Within transition-state theory on r2SCAN+rVV10, the reaction O-H* + Mn(iPr-amd)2 → O-Mn(iPr-amd)* + HiPr-amd (Mn(iPr-amd)2 = bis(N,N'-diisopropylacetamidinato)manganese) at a full inhibitor layer of (dimethylamino)trimethylsilane (bound by SiMe3(NMe2) + H* → SiC3H9* + C2H7N; 0.7 per nm²) on methylated amorphous SiO2 (a model of SiOCH), with 2.8 Si-CH3 and 1.4 OH per nm² (1.45 nm² cell, gas at 10 Pa) (remark: not checked against measurements; one patch of a glass that a learned potential made; the slab may have a lower form; with estimated vibrations) is found to have an E<sub>A</sub> (Arrhenius) for volatile product desorption at 250 °C of 1.66 eV, a lg(A/s⁻¹), desorption of the gaseous product, T = 250 °C of 19.8 and a lg(k<sub>des</sub>/s⁻¹) for gaseous product desorption, T = 250 °C of 3.8.
Within optB88-vdW//r2SCAN+rVV10, the reaction Mo(CO)6 → Mo(CO)5* + CO* at a full inhibitor layer of thiophene (bound by thiophene → C4H3S* + ½ H2; 3.9 per nm²) on clean (100)-oriented TiN surface (surface cell area 1.78 nm²) (remark: not checked against measurements; from a constrained structure, not a true saddle; its electronic state is in doubt; the inhibitors move aside, over an unknown barrier) is found to have a reaction barrier from the adsorbed state of 2.73 eV.
The reaction O-H* + HfCp(NMe2)3 → O-Hf(C5H5)(NMe2)2* + HNMe2 (HfCp(NMe2)3 = (cyclopentadienyl)tris(dimethylamido)hafnium) at a full inhibitor layer of acetic acid (bound by AcOH + OH* → C2H3O2* + H2O; 6.7 per nm²), less one molecule per cell, on amorphous HfO2 with 6.7 OH per nm² (1.19 nm² cell, gas at 10 Pa) was studied in transition-state theory on ωB97M-V//r2SCAN+rVV10 (remark: not checked against measurements; a surface atom is drawn up, over an unknown barrier; from a constrained structure, not a true saddle; one patch of a glass that a learned potential made; other bonds change too; the inhibitors move aside, over an unknown barrier; the separated products may be too high; the top may be a constrained point on the way into the layer; with estimated vibrations), where its common logarithm of the net per-site reaction rate in s⁻¹ at 150 °C, competition from other reactions ignored equals -22.6, its common logarithm of the net per-site reaction rate in s⁻¹ at 250 °C, competition from other reactions ignored equals -19.6 and its common logarithm of the net per-site reaction rate in s⁻¹ at 350 °C, competition from other reactions ignored equals -17.6.
Within transition-state theory on rev-vdW-DF2//r2SCAN+rVV10, the reaction Ir(acac)3 → C15H20IrO6* + H* (by C-H scission; Ir(acac)3 = tris(acetylacetonato)iridium) at a full inhibitor layer of (dimethylamino)trimethylsilane (bound by SiMe3(NMe2) → SiC5H14N* + ½ H2; 1.9 per nm²), less one molecule per cell, on Ru (0001), bare (1.57 nm² periodic slab, gas held at 10 Pa) (remark: not checked against measurements; assumes that the H is carried off; with estimated vibrations) is found to have a common logarithm of the net per-site reaction rate in s⁻¹ at 150 °C, competition from other reactions ignored of 4.1, a common logarithm of the net per-site reaction rate in s⁻¹ at 250 °C, competition from other reactions ignored of 3.5 and a common logarithm of the net per-site reaction rate in s⁻¹ at 350 °C, competition from other reactions ignored of 2.1.
The reaction [C8H20NSi]* + HfCl4 → Cl* + [C8H20NSi]HfCl3* at a full inhibitor layer of (tert-butyl)(dimethylamino)dimethylsilane (bound by SiMe2(tBu)(NMe2) → SiC8H20N* + ½ H2; 2.0 per nm²) on bare W(110) (1.48 nm² cell, gas at 10 Pa) was studied in transition-state theory on rev-vdW-DF2//r2SCAN+rVV10 (remark: not checked against measurements; an unconfirmed saddle; the product can fall back, so it assumes a further step that takes 1 s; with estimated vibrations), where its common logarithm of the net per-site reaction rate in s⁻¹ at 150 °C, competition from other reactions ignored equals -21.5, its common logarithm of the net per-site reaction rate in s⁻¹ at 250 °C, competition from other reactions ignored equals -20.0 and its common logarithm of the net per-site reaction rate in s⁻¹ at 350 °C, competition from other reactions ignored equals -19.0.
Within transition-state theory on optB88-vdW//r2SCAN+rVV10, the reaction Hf(NMe2)4 → C8H23HfN4* + H* (by C-H scission; Hf(NMe2)4 = tetrakis(dimethylamido)hafnium) at a full inhibitor layer of octylphosphonic acid (bound by OctPO3H2 → PC8H18O3* + ½ H2; 5.4 per nm²), less one molecule per cell, on Cu (111), bare (1.48 nm² periodic slab, gas held at 10 Pa) (remark: not checked against measurements; from a constrained structure, not a true saddle; the inhibitors move aside, over an unknown barrier; the reference layer relaxed to a lower form; with estimated vibrations) is found to have a log10 of the rate constant from the adsorbed state in s⁻¹ at 250 °C of -37.4.
Within r2SCAN+rVV10, the reaction O-[C4H12NSi]* + MoO2Cl2 → O-MoOCl2(O[C4H12NSi])* at a full inhibitor layer of bis(dimethylamino)dimethylsilane (bound by SiMe2(NMe2)2 + H* → SiC4H12N* + C2H7N; 2.0 per nm²) on OH-terminated a-MoO<sub>3</sub> (4.1 OH/nm²) as a model for molybdenum native oxide (surface cell area 1.46 nm²) (remark: one patch of a glass that a learned potential made) is found to have a net Bader charge of the reacting Si atom at the TS of 3.08 e and a net Bader charge of the reacting Mo atom at the TS of 2.53 e.